{"formula": "(101) face of alpha-cristobalite SiO2 carrying 4.9 hydroxyls per square nanometre as single silanols", "case": "C atom (in C4H12NSi; bonded to 3 H and Si; one of 2 alike) of the adsorbed product of the step O-H* + SiMe2(NMe2)2 → O-SiMe2(NMe2)* + HNMe2, surface concentration Γ = 0.61 nm⁻²", "xc": "r²SCAN ΔSCF on r²SCAN+rVV10 geometries", "remark": "not checked against measurements; the product may have lower forms", "C 1s photoemission peak shift on the binding-energy scale, taking C coordinated to 3 H and one Si in vapor-phase SiMe2(NMe2)2 as zero [eV]": 0.49, "initial-state C 1s binding-energy shift vs. C bound to 3 H and Si in gas-phase bis(dimethylamino)dimethylsilane [eV]": 0.90, "final-state (FS) component of the C 1s core-electron binding energy shift from C coordinated by 3 H and one Si in gas-phase bis(dimethylamino)dimethylsilane (BDMADMS) [eV]": -0.41}